{"formula": "Pt₂TaSSe₅", "sg": "No. 156", "xc": "rVV10", "elastic constant C33 [GPa]": 37.59, "elastic constant C44 [GPa]": 17.01, "Poisson's ratio (Hill average)": 0.263}
{"formula": "MoV₃N₄", "sg": "No. 187", "xc": "PBEsol", "elastic constant C33 [GPa]": 917.4, "elastic constant C44 [GPa]": 260.1, "Poisson's ratio (Hill average)": 0.200, "longitudinal speed of sound in a polycrystal [km/s]": 10.05, "transverse speed of sound in a polycrystal [km/s]": 6.160, "elastic Debye temperature [K]": 982.9}
{"formula": "BiScCa₂O₆", "sg": "No. 148", "xc": "PBEsol", "elastic constant C33 [GPa]": 147.6, "elastic constant C44 [GPa]": 70.29, "Poisson's ratio (Hill average)": 0.272, "longitudinal speed of sound in a polycrystal [km/s]": 6.293, "transverse speed of sound in a polycrystal [km/s]": 3.524, "elastic Debye temperature [K]": 495.1}
{"formula": "ZnCd₃Te₄", "sg": "No. 115", "xc": "PBEsol", "elastic constant C33 [GPa]": 57.58, "elastic constant C44 [GPa]": 22.05, "Poisson's ratio (Hill average)": 0.336, "longitudinal speed of sound in a polycrystal [km/s]": 3.345, "transverse speed of sound in a polycrystal [km/s]": 1.663, "elastic Debye temperature [K]": 173.9}
{"formula": "HgGeS", "sg": "No. 156", "xc": "optB86b-vdW", "elastic constant C33 [GPa]": 24.14, "elastic constant C44 [GPa]": 1.64, "Poisson's ratio (Hill average)": 0.371}
{"formula": "ZnAg₂AsS₄", "sg": "No. 121", "xc": "PBEsol", "elastic constant C33 [GPa]": 86.17, "elastic constant C44 [GPa]": 17.72, "Poisson's ratio (Hill average)": 0.441, "longitudinal speed of sound in a polycrystal [km/s]": 4.097, "transverse speed of sound in a polycrystal [km/s]": 1.333, "elastic Debye temperature [K]": 162.3}
{"formula": "CsRbPtH2", "sg": "R3m", "xc": "LDA", "elastic constant C33 [GPa]": 29.12, "elastic constant C44 [GPa]": 3.83, "Poisson's ratio (Hill average)": 0.371, "longitudinal speed of sound in a polycrystal [km/s]": 2.163, "transverse speed of sound in a polycrystal [km/s]": 0.979, "elastic Debye temperature [K]": 109.4}
{"formula": "B4N2PAs", "sg": "R3m", "xc": "PBEsol", "elastic constant C33 [GPa]": 561.6, "elastic constant C44 [GPa]": 142.4, "Poisson's ratio (Hill average)": 0.232, "Vickers hardness (empirical estimate) [GPa]": 20.30, "longitudinal speed of sound in a polycrystal [km/s]": 9.775, "transverse speed of sound in a polycrystal [km/s]": 5.775}
{"formula": "Ta₃B₂", "sg": "No. 127", "xc": "PBEsol", "elastic constant C33 [GPa]": 492.6, "elastic constant C44 [GPa]": 213.9, "Poisson's ratio (Hill average)": 0.213, "longitudinal speed of sound in a polycrystal [km/s]": 5.985, "transverse speed of sound in a polycrystal [km/s]": 3.613, "elastic Debye temperature [K]": 513.8}
{"formula": "Al₅MoTi₂", "sg": "No. 139", "xc": "PBEsol", "elastic constant C33 [GPa]": 173.7, "elastic constant C44 [GPa]": 113.0, "Poisson's ratio (Hill average)": 0.304}
{"formula": "Mg3ZnSi2O8", "sg": "R-3m", "xc": "PBEsol", "elastic constant C33 [GPa]": 343.7, "elastic constant C44 [GPa]": 104.5, "Poisson's ratio (Hill average)": 0.258, "longitudinal speed of sound in a polycrystal [km/s]": 9.045, "transverse speed of sound in a polycrystal [km/s]": 5.164, "elastic Debye temperature [K]": 807.3}
{"formula": "CaCo3SnGe", "sg": "P-6m2", "xc": "HSE06", "elastic constant C33 [GPa]": 267.3, "elastic constant C44 [GPa]": 88.58, "Poisson's ratio (Hill average)": 0.257, "longitudinal speed of sound in a polycrystal [km/s]": 5.519, "transverse speed of sound in a polycrystal [km/s]": 3.155, "elastic Debye temperature [K]": 413.9}